Relaxed structures from a DFT study of Ni3Al (Pm-3m); L12 structure, in shear on (111) along [1-10]

They can include metastable forms, forms that only their symmetry keeps from distorting, and reference structures, such as a clean host or a free molecule. Many lattices were held, and may come from another functional.

The crystal (Ni3Al, net moment 0.7 μB), relaxed in PBEsol with its shear strain held at 1.4% and its other strains free:
{"group": "P-1", "cell": {"a": 3.496, "b": 3.523, "c": 3.547, "alpha": 90.16, "beta": 90.0, "gamma": 90.15}, "sites": [["Al", "1a", 0, 0, 0], ["Ni", "1e", 0.5, 0.5, 0], ["Ni", "1f", 0.5, 0, 0.5], ["Ni", "1g", 0, 0.5, 0.5]]}

The crystal (Ni3Al, net moment 0.7 μB), relaxed in PBEsol with its shear strain held at 3.5% and its other strains free:
{"group": "P-1", "cell": {"a": 3.454, "b": 3.53, "c": 3.583, "alpha": 90.41, "beta": 90.03, "gamma": 90.32}, "sites": [["Al", "1a", 0, 0, 0], ["Ni", "1e", 0.5, 0.5, 0], ["Ni", "1f", 0.5, 0, 0.5], ["Ni", "1g", 0, 0.5, 0.5]]}

The crystal (Ni3Al, net moment 0.6 μB), relaxed in PBEsol with its shear strain held at 7% and its other strains free:
{"group": "P-1", "cell": {"a": 3.379, "b": 3.556, "c": 3.638, "alpha": 90.84, "beta": 90.1, "gamma": 90.53}, "sites": [["Al", "1a", 0, 0, 0], ["Ni", "1e", 0.5, 0.5, 0], ["Ni", "1f", 0.5, 0, 0.5], ["Ni", "1g", 0, 0.5, 0.5]]}

The crystal (Ni3Al, net moment 0.5 μB), relaxed in PBEsol with its shear strain held at 10.5% and its other strains free:
{"group": "P-1", "cell": {"a": 3.294, "b": 3.602, "c": 3.686, "alpha": 91.29, "beta": 90.19, "gamma": 90.61}, "sites": [["Al", "1a", 0, 0, 0], ["Ni", "1e", 0.5, 0.5, 0], ["Ni", "1f", 0.5, 0, 0.5], ["Ni", "1g", 0, 0.5, 0.5]]}

The crystal (Ni3Al), relaxed in PBEsol with its shear strain held at 14% and its other strains free:
{"group": "P-1", "cell": {"a": 3.204, "b": 3.661, "c": 3.732, "alpha": 91.7, "beta": 90.25, "gamma": 90.58}, "sites": [["Al", "1a", 0, 0, 0], ["Ni", "1e", 0.5, 0.5, 0], ["Ni", "1f", 0.5, 0, 0.5], ["Ni", "1g", 0, 0.5, 0.5]]}

The crystal (Ni3Al), relaxed in PBEsol with its shear strain held at 17.5% and its other strains free:
{"group": "P-1", "cell": {"a": 3.119, "b": 3.717, "c": 3.781, "alpha": 92.21, "beta": 90.31, "gamma": 90.56}, "sites": [["Al", "1a", 0, 0, 0], ["Ni", "1e", 0.5, 0.5, 0], ["Ni", "1f", 0.5, 0, 0.5], ["Ni", "1g", 0, 0.5, 0.5]]}

The crystal (Ni3Al), relaxed in PBEsol with its shear strain held at 21% and its other strains free:
{"group": "P-1", "cell": {"a": 3.038, "b": 3.774, "c": 3.828, "alpha": 92.84, "beta": 90.35, "gamma": 90.5}, "sites": [["Al", "1a", 0, 0, 0], ["Ni", "1e", 0.5, 0.5, 0], ["Ni", "1f", 0.5, 0, 0.5], ["Ni", "1g", 0, 0.5, 0.5]]}

The crystal (Ni3Al), relaxed in PBEsol with its shear strain held at 19.25% and its other strains free:
{"group": "P-1", "cell": {"a": 3.078, "b": 3.745, "c": 3.804, "alpha": 92.52, "beta": 90.34, "gamma": 90.53}, "sites": [["Al", "1a", 0, 0, 0], ["Ni", "1e", 0.5, 0.5, 0], ["Ni", "1f", 0.5, 0, 0.5], ["Ni", "1g", 0, 0.5, 0.5]]}

The crystal (Ni3Al), relaxed in PBEsol with its shear strain held at 16.15% and its other strains free:
{"group": "P-1", "cell": {"a": 3.151, "b": 3.695, "c": 3.762, "alpha": 92.01, "beta": 90.29, "gamma": 90.57}, "sites": [["Al", "1a", 0, 0, 0], ["Ni", "1e", 0.5, 0.5, 0], ["Ni", "1f", 0.5, 0, 0.5], ["Ni", "1g", 0, 0.5, 0.5]]}

The crystal (Ni3Al, net moment 0.9 μB), relaxed in r2SCAN with its shear strain held at 1.4% and its other strains free:
{"group": "P-1", "cell": {"a": 3.497, "b": 3.525, "c": 3.549, "alpha": 90.15, "beta": 90.0, "gamma": 90.13}, "sites": [["Al", "1a", 0, 0, 0], ["Ni", "1e", 0.5, 0.5, 0], ["Ni", "1f", 0.5, 0, 0.5], ["Ni", "1g", 0, 0.5, 0.5]]}

The crystal (Ni3Al, net moment 0.9 μB), relaxed in r2SCAN with its shear strain held at 3.5% and its other strains free:
{"group": "P-1", "cell": {"a": 3.456, "b": 3.533, "c": 3.585, "alpha": 90.4, "beta": 90.03, "gamma": 90.32}, "sites": [["Al", "1a", 0, 0, 0], ["Ni", "1e", 0.5, 0.5, 0], ["Ni", "1f", 0.5, 0, 0.5], ["Ni", "1g", 0, 0.5, 0.5]]}

The crystal (Ni3Al, net moment 0.9 μB), relaxed in r2SCAN with its shear strain held at 7% and its other strains free:
{"group": "P-1", "cell": {"a": 3.383, "b": 3.56, "c": 3.638, "alpha": 90.9, "beta": 90.11, "gamma": 90.59}, "sites": [["Al", "1a", 0, 0, 0], ["Ni", "1e", 0.5, 0.5, 0], ["Ni", "1f", 0.5, 0, 0.5], ["Ni", "1g", 0, 0.5, 0.5]]}

The crystal (Ni3Al, net moment 0.9 μB), relaxed in r2SCAN with its shear strain held at 10.5% and its other strains free:
{"group": "P-1", "cell": {"a": 3.305, "b": 3.598, "c": 3.689, "alpha": 91.42, "beta": 90.22, "gamma": 90.72}, "sites": [["Al", "1a", 0, 0, 0], ["Ni", "1e", 0.5, 0.5, 0], ["Ni", "1f", 0.5, 0, 0.5], ["Ni", "1g", 0, 0.5, 0.5]]}

The crystal (Ni3Al, net moment 0.8 μB), relaxed in r2SCAN with its shear strain held at 17.5% and its other strains free:
{"group": "P-1", "cell": {"a": 3.136, "b": 3.708, "c": 3.781, "alpha": 92.57, "beta": 90.37, "gamma": 90.67}, "sites": [["Al", "1a", 0, 0, 0], ["Ni", "1e", 0.5, 0.5, 0], ["Ni", "1f", 0.5, 0, 0.5], ["Ni", "1g", 0, 0.5, 0.5]]}

The crystal (Ni3Al, net moment 0.9 μB), relaxed in r2SCAN with its shear strain held at 12.25% and its other strains free:
{"group": "P-1", "cell": {"a": 3.264, "b": 3.621, "c": 3.714, "alpha": 91.69, "beta": 90.27, "gamma": 90.75}, "sites": [["Al", "1a", 0, 0, 0], ["Ni", "1e", 0.5, 0.5, 0], ["Ni", "1f", 0.5, 0, 0.5], ["Ni", "1g", 0, 0.5, 0.5]]}

The crystal (Ni3Al, net moment 0.8 μB), relaxed in r2SCAN with its shear strain held at 15.75% and its other strains free:
{"group": "P-1", "cell": {"a": 3.181, "b": 3.675, "c": 3.76, "alpha": 92.28, "beta": 90.36, "gamma": 90.73}, "sites": [["Al", "1a", 0, 0, 0], ["Ni", "1e", 0.5, 0.5, 0], ["Ni", "1f", 0.5, 0, 0.5], ["Ni", "1g", 0, 0.5, 0.5]]}

The crystal (Ni3Al, net moment 0.8 μB), relaxed in r2SCAN with its shear strain held at 14% and its other strains free:
{"group": "P-1", "cell": {"a": 3.222, "b": 3.647, "c": 3.737, "alpha": 91.97, "beta": 90.32, "gamma": 90.74}, "sites": [["Al", "1a", 0, 0, 0], ["Ni", "1e", 0.5, 0.5, 0], ["Ni", "1f", 0.5, 0, 0.5], ["Ni", "1g", 0, 0.5, 0.5]]}

The crystal (Ni3Al, net moment 0.8 μB), relaxed in RPBE with its shear strain held at 1.4% and its other strains free:
{"group": "P-1", "cell": {"a": 3.572, "b": 3.6, "c": 3.624, "alpha": 90.16, "beta": 90.01, "gamma": 90.15}, "sites": [["Al", "1a", 0, 0, 0], ["Ni", "1e", 0.5, 0.5, 0], ["Ni", "1f", 0.5, 0, 0.5], ["Ni", "1g", 0, 0.5, 0.5]]}

The crystal (Ni3Al, net moment 0.8 μB), relaxed in RPBE with its shear strain held at 3.5% and its other strains free:
{"group": "P-1", "cell": {"a": 3.531, "b": 3.607, "c": 3.661, "alpha": 90.43, "beta": 90.03, "gamma": 90.33}, "sites": [["Al", "1a", 0, 0, 0], ["Ni", "1e", 0.5, 0.5, 0], ["Ni", "1f", 0.5, 0, 0.5], ["Ni", "1g", 0, 0.5, 0.5]]}

The crystal (Ni3Al, net moment 0.8 μB), relaxed in RPBE with its shear strain held at 7% and its other strains free:
{"group": "P-1", "cell": {"a": 3.455, "b": 3.633, "c": 3.717, "alpha": 90.9, "beta": 90.11, "gamma": 90.56}, "sites": [["Al", "1a", 0, 0, 0], ["Ni", "1e", 0.5, 0.5, 0], ["Ni", "1f", 0.5, 0, 0.5], ["Ni", "1g", 0, 0.5, 0.5]]}

The crystal (Ni3Al, net moment 0.7 μB), relaxed in RPBE with its shear strain held at 10.5% and its other strains free:
{"group": "P-1", "cell": {"a": 3.373, "b": 3.675, "c": 3.768, "alpha": 91.4, "beta": 90.21, "gamma": 90.67}, "sites": [["Al", "1a", 0, 0, 0], ["Ni", "1e", 0.5, 0.5, 0], ["Ni", "1f", 0.5, 0, 0.5], ["Ni", "1g", 0, 0.5, 0.5]]}

The crystal (Ni3Al, net moment 0.5 μB), relaxed in RPBE with its shear strain held at 14% and its other strains free:
{"group": "P-1", "cell": {"a": 3.282, "b": 3.732, "c": 3.816, "alpha": 91.84, "beta": 90.28, "gamma": 90.65}, "sites": [["Al", "1a", 0, 0, 0], ["Ni", "1e", 0.5, 0.5, 0], ["Ni", "1f", 0.5, 0, 0.5], ["Ni", "1g", 0, 0.5, 0.5]]}

The crystal (Ni3Al), relaxed in RPBE with its shear strain held at 17.5% and its other strains free:
{"group": "P-1", "cell": {"a": 3.187, "b": 3.798, "c": 3.862, "alpha": 92.23, "beta": 90.31, "gamma": 90.56}, "sites": [["Al", "1a", 0, 0, 0], ["Ni", "1e", 0.5, 0.5, 0], ["Ni", "1f", 0.5, 0, 0.5], ["Ni", "1g", 0, 0.5, 0.5]]}

The crystal (Ni3Al, net moment 0.6 μB), relaxed in RPBE with its shear strain held at 12.25% and its other strains free:
{"group": "P-1", "cell": {"a": 3.328, "b": 3.703, "c": 3.792, "alpha": 91.61, "beta": 90.25, "gamma": 90.67}, "sites": [["Al", "1a", 0, 0, 0], ["Ni", "1e", 0.5, 0.5, 0], ["Ni", "1f", 0.5, 0, 0.5], ["Ni", "1g", 0, 0.5, 0.5]]}

The crystal (Ni3Al, net moment 0.4 μB), relaxed in RPBE with its shear strain held at 15.75% and its other strains free:
{"group": "P-1", "cell": {"a": 3.235, "b": 3.765, "c": 3.839, "alpha": 92.04, "beta": 90.3, "gamma": 90.61}, "sites": [["Al", "1a", 0, 0, 0], ["Ni", "1e", 0.5, 0.5, 0], ["Ni", "1f", 0.5, 0, 0.5], ["Ni", "1g", 0, 0.5, 0.5]]}

The crystal (Ni3Al, net moment 0.5 μB), relaxed in RPBE with its shear strain held at 14.87% and its other strains free:
{"group": "P-1", "cell": {"a": 3.259, "b": 3.748, "c": 3.827, "alpha": 91.94, "beta": 90.3, "gamma": 90.63}, "sites": [["Al", "1a", 0, 0, 0], ["Ni", "1e", 0.5, 0.5, 0], ["Ni", "1f", 0.5, 0, 0.5], ["Ni", "1g", 0, 0.5, 0.5]]}

The crystal (Ni3Al, net moment 0.6 μB), relaxed in RPBE with its shear strain held at 13.14% and its other strains free:
{"group": "P-1", "cell": {"a": 3.305, "b": 3.718, "c": 3.804, "alpha": 91.73, "beta": 90.26, "gamma": 90.66}, "sites": [["Al", "1a", 0, 0, 0], ["Ni", "1e", 0.5, 0.5, 0], ["Ni", "1f", 0.5, 0, 0.5], ["Ni", "1g", 0, 0.5, 0.5]]}
